First-principles data

Task: estimate the r²SCAN result for Au2InSn (space group Pm) (Pm order with 100% unlike pairs).
Answer: density ρ 11.29 g/cm3 and average nearest-neighbor distance ⟨dNN⟩ 2.823 angstrom

Q: What does HSE06+D3 give for GeF4 (space group I-43m)?
A: The density ρ is 3.006 g/cm3.
Measurements on it find a density of 3.148 g/cm³ (solid).

Q: What does GGA-PBEsol give for La2CrCu3P4 (space group P-4m2)?
A: The density ρ is 6.509 g/cm3, the average nearest-neighbor distance ⟨dNN⟩ is 2.516 angstrom, the unit-cell parameter a is 4.172 angstrom, the unit-cell edge length c is 9.446 angstrom and the average Cu-site bond length (first coordination sphere) is 2.382 angstrom.

Q: What does GGA-PBEsol give for Ni5S (space group C2/m)?
A: The density ρ is 8.560 g/cm3, the average nearest-neighbor distance ⟨dNN⟩ is 2.213 angstrom, the unit-cell parameter a is 8.094 angstrom, the length of lattice vector b is 3.799 angstrom, the unit-cell edge length c is 4.793 angstrom and the conventional-cell β is 121.0 °.